LaCoSb2 (space group P4/nmm), (101) surface, 11.9 Å film by HSE03 (remark: doubtful: it includes the strain energy of another functional's geometry) -> surface energy per unit area 0.8 J/m^2
weissbergite (TlSbS2) (space group P-1), (001) surface, 11.2 Å film by r²SCAN+SOC (remark: doubtful: it includes the strain energy of another functional's geometry) -> surface energy per unit area 0.2 J/m^2
PtV₃N(100) slab (space group C2/m, #12), 8.8 Å film by r2SCAN -> average nearest-neighbor distance 2.089 angstrom, slab thickness between the outermost nuclei 6.687 angstrom, shortest nearest-neighbor distance 1.922 angstrom
Tl2Se5 (space group C2/m) by PBEsol -> GH 11.54 GPa, Hill-averaged Young's modulus 30.69 GPa, Poisson's ratio νH in the Hill approximation 0.329, longitudinal wave speed cL in a polycrystal 2.516 km s⁻¹, polycrystalline shear wave velocity 1.269 km s⁻¹, θD from the mean sound velocity 141.9 K
InAlB₄SbAs₅ (space group Cm, #8) by BEEF-vdW (remark: doubtful: it includes the strain energy of another functional's geometry) -> ΔEf 0.2 eV per atom
CdSiPAs(010) slab (space group Cc, #9), 4.1 Å film by HISS -> ionization potential 6.2 eV
V₃TiN (space group P4/mmm, #123) by r2SCAN (remark: doubtful: the cell and its end members may not have kept one structure) -> ΔH_mix relative to Ti₄N (Pm3̄m) and V₄N (Pm3̄m) -10.41 meV atom⁻¹
GaLiSi₂O₆ (space group C2/c, #15) by PBEsol -> calculated min. direct gap 4.608 eV
InAg₃Mg₂(010) slab (space group Cmmm, #65), 6.9 Å film by LDA -> work function φ 4.3 eV
W₂₇TaTi₈ (space group P3m1, #156) by PBEsol -> density of states within about 0.4 eV of the Fermi energy 0.731 states/eV per atom
HgBa₂O₂Br₂(010) slab (space group C2/m, #12), 8.5 Å film by r2SCAN -> ionization potential 5.4 eV
Ag2Cr2O7 (space group P-1), W substituting for Cr (site 1 of 2), 1 in 8 by r2SCAN (remark: doubtful: the cells may differ in a second way, such as a distortion that only some of them made, so their differences needn't come from the stated change) -> energy of substitution -1.0 eV
AlRh₂Sc₃ (space group P4/mmm, #123) by r2SCAN -> unit-cell parameter a 3.249 angstrom, lattice parameter c 9.932 angstrom
Bi₅Ga₂Ba₅ (space group C2/m, #12) by r2SCAN -> density of states within about 0.4 eV of the Fermi energy 0.383 states/eV per atom
NaBa3IrO6 (space group R-3c) by vdW-DF2 -> density of states within about 0.4 eV of the Fermi energy 0.410 states/eV per atom, electron spin polarization in an energy window around EF -60.41 %, largest atomic spin magnetic moment 1.022 μB
Al₆P₂As₃Sb (space group P3m1, #156), germanium substitutional on arsenic (Ge(As)) (site 3 of 3), 1 in 9 by r2SCAN -> energy of substitution 1.9 eV